First-principles data

compound & space group & case & theory & remark & result \\
\hline
monoclinic hafnium oxide & - & (Hᵢ + Ca_Hf) complex, net spin 0 μB at charge +1 and 1 μB at charge 0, in a metastable form at charge 0 & DD-r2SCAN & one charge is never the lowest (negative U) & (+1/0) defect level above the top of the valence band 1.41 eV; (+1/0) defect level below the bottom of the conduction band 5.17 eV \\
gaseous Ir(Me-amd)(CO)2 & - & name: dicarbonyl(N,N'-dimethylacetamidinato)iridium & binary-encounter-Bethe (BEB) theory on G0W0 levels//ωB97X-D3(BJ) & not checked against measurements & ionization rate constant K_iz for Maxwellian electrons at T_e = 2 eV 1.4e-15 m³/s; ionization rate constant K_iz for Maxwellian electrons at T_e = 3 eV 8.2e-15 m³/s; ionization rate constant K_iz for Maxwellian electrons at T_e = 5 eV 4.4e-14 m³/s; ionization rate constant K_iz for Maxwellian electrons at T_e = 10 eV 2.1e-13 m³/s \\
amorphous indium gallium zinc oxide with an atomic ratio of In:Ga:Zn = 4:1:1 & - & In atom (with a share of the trapped electrons; neighbours O at 2.19, 2.22, 2.38 and 2.50 Å; nearest metal Ga at 2.70 Å; 1.72 Å from the defect) at an O vacancy holding one H (charge -1; as H on metal; the missing O was bonded to 2 In, 1 Ga and 1 Zn; nearest metals In at 1.7 Å, Ga at 1.8 Å, Zn at 2.3 Å, In at 2.5 Å and Zn at 3.8 Å) & LAK ΔSCF on r2SCAN geometries & not checked against measurements; a learned potential made the glass; metals trap two of the electrons, and in HSE06 such forms are almost never as stable as charge +1; without the cell's charged background, about 0.2 eV higher per unit of positive charge & core-electron binding energy shift ΔCEBE of In 3d from the In mean in the defect-free film 0.27 eV \\
tungsten disulfide & - & primary knock-on tungsten atom, 2H polytype, bonded to 6 S, 150-atom cell at 0 K, at r2SCAN+rVV10's lattice, kicked along [-0.32 1 -0.68 -0.47], 16° from pointing at a bonded neighbour, on a line that passes 0.7 Å from the S atom 2.3 Å ahead & r2SCAN molecular dynamics & not checked against measurements & E_stored (relaxed defects, E_PKA = 18.8 eV) 9.55 eV; E_stored (relaxed defects, E_PKA = 20.6 eV) 9.55 eV \\
gaseous SnCl & - & name: tin monochloride & G0W0@ωB97X-D3(BJ)//ωB97X-D3(BJ) & not checked against measurements & ionisation energy of occupied level 1, counted from the highest, degenerate levels grouped 7.2 eV; ionisation energy of occupied level 2, counted from the highest, degenerate levels grouped 10.8 eV; ionisation energy of occupied level 3, counted from the highest, degenerate levels grouped 11.3 eV; ionisation energy of occupied level 4, counted from the highest, degenerate levels grouped 11.5 eV; ionisation energy of occupied level 5, counted from the highest, degenerate levels grouped 11.7 eV; ionisation energy of occupied level 6, counted from the highest, degenerate levels grouped 14.8 eV \\
zinc-blende Ge₀.₅Si₀.₅ & #216 & Ta_Si & DD-RSH-CAM & - & nearest-neighbour Ta–Ge distance, charge state 0 2.50 angstrom; displacement of Ta from the lattice site in charge state 0 0.19 angstrom \\
a Si vacancy near the interface of ZrO2/SiO2 on Si(001) & - & 1.7 Å into the Si from interface 1, the upper (001) face of Si against SiO2, at a site bonded to 4 Si & r2SCAN & one site in one model; a nearby site is lower; a lower state of another sort isn't counted; includes a wider rearrangement of the stack; not converged with the cell's size; the same calculation in HSE06 missed its lab check & effective correlation energy U_eff at charge state -1 1.03 eV \\
Ru(101̄1) with subsurface interstitial H & - & the most weakly bound atom of an adsorbed layer of 10.6 H atoms/nm² (7 per cell), with the others left on the surface, most stable site 2.15 to 4.3 Å deep & rev-vdW-DF2 & - & lowest of the three H normal-mode frequencies in a rigid host 838 cm⁻¹; second lowest of the three H normal-mode frequencies in a rigid host 954 cm⁻¹; H local vibrational mode (LVM) frequency, highest of three, host frozen 985 cm⁻¹ \\
phosphorus adatom on copper (110) & - & - & r2SCAN+rVV10 & this method missed its lab check on barriers & E_a for hopping along the fast-diffusion direction 0.420 eV; second-lowest directional hopping barrier for surface diffusion 1.684 eV \\
zinc-blende gallium phosphide & - & (V_Ga + Si_Ga) complex, charge 0, spin 1, about Cs symmetry, nucleus: P with 3 Ga at 2.35 Å, with the most spin, mean of 2 alike & HSE06 & - & net unpaired spin inside the atomic Voronoi polyhedron 0.609 electrons; s-orbital spin population in the atom's PAW sphere 0.028 electrons; p-projected spin magnetization within the atom's PAW sphere 0.322 electrons; integrated d spin density inside the atomic PAW sphere -0.001 electrons \\
hydrogen interstitial (H_i) in low-density amorphous InGaZnO₄, density 5.24 g/cc & - & 168-atom sample no. 1 & HSE06 + transition-state theory with r2SCAN prefactors & a learned potential made the glass; the activation energy is too high, to judge by measurements & log10(D [cm²/s]) (q = +1, T = 100 °C) -16.4; log10(D [cm²/s]) (q = +1, T = 200 °C) -13.3; log10(D [cm²/s]) (q = +1, T = 300 °C) -11.2; log10(D [cm²/s]) (q = +1, T = 400 °C) -9.8 \\
Si-O bond rupture in the Si(C₆H₅)(OH)₂-OSiH₃ model cluster by HF₂⁻(aq), representing a low-k film or a silane monolayer & - & 3 further explicit waters, etchant at 1 mol/L, associative path & LC-ωPBE-D3(BJ)/SMD//B3LYP-D4 & this method missed its lab check & activation free energy at 25 °C (largest rise from the reactants or any earlier minimum) 49.3 kJ mol⁻¹; common logarithm of the transition-state theory (TST) rate per bond per second in 1 molar etchant at 25 °C 4.2 \\
isolated SnO₂(100) slab of 3 cation planes built from the α-PbO₂-like Pbcn phase & - & indexed on a 4.7 × 5.7 × 5.2 Å cell, bare & HSE06 on r2SCAN+rVV10 geometries & not checked against measurements; the k-mesh can miss a band edge & E_ea relative to the bulk conduction-band edge (mean of both sides) 6.63 eV \\
trinickel silicide & #221 & Cl at a vacancy trap on the Ni sublattice, Cl next to 4 Ni and 4 Si, including the vacancy's formation, Cl taken from HCl with release of H2, removed Ni referred to the pure element & r2SCAN+rVV10 on rescaled r2SCAN geometries & not checked against measurements & E_sol (no ZPE) 4.86 eV; impurity solution energy after r2SCAN zero-point correction 4.87 eV \\
tungsten diselenide & - & primary knock-on selenium atom, 2H polytype, bonded to 3 W, 150-atom cell at 0 K, at r2SCAN+rVV10's lattice, kicked about 3° off [0001], 47° from pointing at a bonded neighbour, on a line that passes 0.2 Å from the Se atom 3.3 Å ahead, one trajectory after a recoil of 42.8 eV & r2SCAN molecular dynamics & - & displacement of the primary knock-on atom from its lattice site at 697.29 fs 0.56 angstrom; displacement of the primary knock-on atom from its lattice site at 1044.54 fs 0.23 angstrom; displacement of the primary knock-on atom from its lattice site at 1557.76 fs 0.22 angstrom \\
amorphous In-Ga oxide (In:Ga = 2:1) & - & O atom (bonded to 2 In and 1 Ga; 3.35 Å from the defect) at an O vacancy with one H 2.6 Å away (charge -1; as H on metal; the missing O was bonded to 3 In and 1 Ga; the metals nearest to the vacant site are In at 1.7 Å, Ga at 2.2 Å, In at 2.2 Å, Ga at 2.5 Å and Ga at 3.5 Å) & r2SCAN & not checked against measurements; a learned potential made the glass; metals trap two of the electrons, and in HSE06 such forms are almost never as stable as charge +1; without the cell's charged background, about 0.2 eV higher per unit of positive charge; with the core hole its sign may differ & O 1s binding energy shift without final-state effects, relative to the O average in the defect-free film -0.07 eV; O 1s binding energy shift without final-state effects, relative to the same atom in the absence of the defect 0.32 eV \\
niobium trialuminide & #139 & vacancy-mediated Ga diffusion, on Al's site, paired with a vacancy of Al & PBEsol on r2SCAN geometries & the same calculation in r2SCAN missed its lab check & Q at fixed vacancy concentration 0.94 eV \\
rutile GeO2 & P42/mnm & Hg on Ge's site, net spin 2 μB at charge 0 and 1 μB at charge -1 & HISS & such values missed their lab check & E_em for electron capture at q = 0 (vertical, if radiative) 1.96 eV; vertical electron photoionization energy of the defect in charge state -1 3.82 eV; vertical transition energy for radiative hole capture, initial charge state -1 1.22 eV; Franck-Condon photoionization energy for hole release from charge 0 3.08 eV \\
amorphous indium gallium zinc oxide with an atomic ratio of In:Ga:Zn = 2:1:2 & - & In atom (with a share of the trapped electrons; neighbours O at 2.21, 2.22, 2.34 and 2.64 Å; nearest metal Ga at 3.09 Å; 1.89 Å from the defect) at an O vacancy (charge 0; the missing O was bonded to 2 In and 1 Zn; nearest metals In at 1.9 Å, Zn at 2.3 Å, Zn at 2.6 Å, In at 2.7 Å and Zn at 3.2 Å) & r2SCAN & such values missed their lab check, which had only other elements; a learned potential made the glass; it may ionize in a larger cell & ¹¹⁵In quadrupolar coupling constant C_Q -191 MHz; quadrupolar asymmetry 0.32 \\
Si(NHSiH₃)₂(NH₂)-NH₂ + H₃PO₄ reaction in water (Si–N bond breaking, silicon nitride cluster model) & - & 3 further explicit waters, etchant at 1 mol/L, associative path & ωB97M-V/SMD//B3LYP-D4 & this method missed its lab check; rough, as its top isn't a saddle; ωB97M-V's Si-N barriers are far below those from measured etch rates & gas-phase electronic component of the free-energy barrier at 25 °C -63.3 kJ mol⁻¹; continuum solvation contribution to ΔG‡ at 25 °C 70.3 kJ mol⁻¹; ΔZPE term of the free-energy barrier ΔG‡ at 25 °C 2.2 kJ mol⁻¹; thermal enthalpy part of the Gibbs energy barrier at 25 °C -2.8 kJ mol⁻¹; −TΔS contribution to ΔG‡ at 25 °C 7.1 kJ mol⁻¹ \\
vitreous ZrSiO₄ & - & reaction Si-O + NH3 → Si-NH2 + H-O of one molecule with one Si-O bond, at the bond with the lowest transition state found & r2SCAN+rVV10 & barely checked against measurements; a learned potential made the glass; probably about 0.2 eV too low, to judge by coupled cluster on molecules; the search is unsure in glasses with a metal; a higher saddle may lie on the way; includes the molecule's move from another atom, where it may react more easily & barrier height from the molecule's lowest-energy configuration adjacent to the bond 1.17 eV \\
hexafluorobutadiene adsorbed on bare In0.5Ga0.5As(110) & - & coverage 0.69 per nm², intact & r2SCAN+rVV10 & the alloy is an ordered stand-in & shortest bond from adsorbate C to surface Ga 2.05 angstrom; shortest bond from adsorbate C to surface As 2.00 angstrom; largest change in carbon-carbon bond length on adsorption 0.177 angstrom; largest change in C–F bond distance upon adsorption 0.097 angstrom \\
wurtzite-structure AlN containing 4.17 at.% gallium and 4.17 at.% gadolinium relative to total cations & - & stress-free, one quasi-random Al44Ga2Gd2N48 cell & r2SCAN+rVV10 & - & theoretical density 3.740 g/cm³; effective polar phonon wavenumber perpendicular to c 649 cm⁻¹; effective polar optical phonon frequency parallel to the c axis 594 cm⁻¹ \\
a-GaZnO (Ga:Zn = 5:1) & - & O atom (of a hydroxyl; neighbours Ga at 1.91 Å (which has 5 O), Ga at 1.91 Å (6 O); H at 0.971 Å; 0.97 Å from the defect) at interstitial H (charge +1; as a hydroxyl; nearest metals Ga at 2.3 Å, Ga at 2.4 Å, Ga at 2.7 Å, Ga at 2.9 Å and Ga at 3.1 Å), 1 eV broadening, energy scale calibrated to ZnO's measured peak & r2SCAN with half a core hole & not checked against measurements; a learned potential made the glass & oxygen K-edge photoabsorption cross section at peak 1 of 2 1.24 Mb; O K-edge absorption cross section at the 2nd of 2 peaks 1.34 Mb \\